First-principles data

1. Co6ZnIn5 [Cmmm]: r2SCAN net spin moment 0.00 μB/atom
2. Cs2NpO2F4 [C2/m]: r2SCAN net spin moment 0.11 μB/atom
3. K2LaPuO4 [P2/m]: r2SCAN net spin moment 0.00 μB/atom
4. Fe2Sb [P4/nmm]: r2SCAN net spin moment 0.00 μB/atom
5. HfVSe4 [C2/m]: r2SCAN+rVV10 net spin moment 0.19 μB/atom
6. Sc6RhZn3 [P2_1/m]: r2SCAN net spin moment 0.07 μB/atom
7. ScFe2Pd9 [P4/mmm]: r2SCAN net spin moment 0.73 μB/atom
8. SrCuRuO5 [C2/c]: r2SCAN net spin moment 0.12 μB/atom
9. V4MnRh5 [P4/mmm]: r2SCAN net spin moment 0.00 μB/atom
10. LaAu2O4 [I4_1/a]: r2SCAN net spin moment 0.00 μB/atom
11. TiV2Se4 [Fdd2]: r2SCAN net spin moment 0.00 μB/atom
12. CrRh2Pt [I-4m2]: r2SCAN net spin moment 0.00 μB/atom
13. La3CuGe2 [Pnma]: r2SCAN net spin moment 0.31 μB/atom
14. Sr2Rh3Pt [R-3m]: r2SCAN net spin moment 0.03 μB/atom
15. K2LiTiBr6 [P21/c]: r2SCAN+U+rVV10 net spin moment 0.10 μB/atom
16. K2Ni(CO3)2·4H2O [P2_1/c]: r2SCAN+U+rVV10 net spin moment 0.09 μB/atom
17. Y2MnAg [P4/mmm]: r2SCAN net spin moment 0.94 μB/atom
18. MnNi2Pt [P4/mmm]: r2SCAN net spin moment 1.36 μB/atom
19. Y4ScIn2 [R-3m]: r2SCAN net spin moment 0.40 μB/atom
20. LaCeCu2Ge2 [P-3m1]: r2SCAN net spin moment 0.17 μB/atom
21. LaZnFeSnO6 [Pc]: r2SCAN+U net spin moment 0.00 μB/atom
22. Co3Cr(PO4)4 [Pm]: r2SCAN+U net spin moment 0.04 μB/atom
23. Zr2TiCo3 [Imma]: r2SCAN net spin moment 0.48 μB/atom
24. Ti2Fe [Cmcm]: r2SCAN net spin moment 0.00 μB/atom
25. BaGeRuO5 [C2/c]: r2SCAN net spin moment 0.00 μB/atom
26. LaCu2PuO2S2 [P4mm]: r2SCAN net spin moment 0.62 μB/atom
27. Rb3CaNp2O9 [P3m1]: r2SCAN+U net spin moment 0.07 μB/atom
28. NbCrPd6 [P4/mmm]: r2SCAN net spin moment 0.00 μB/atom
29. C10H12CuN8S2 [P2_1/c]: r2SCAN+rVV10 net spin moment 0.03 μB/atom
30. RaNp2N4 [Fd-3m]: r2SCAN net spin moment 0.57 μB/atom
31. Li2Cr(PO4)2 [Cc]: r2SCAN+U net spin moment 0.15 μB/atom
32. TlAuUTe3 [P21/m]: r2SCAN+rVV10 net spin moment 0.35 μB/atom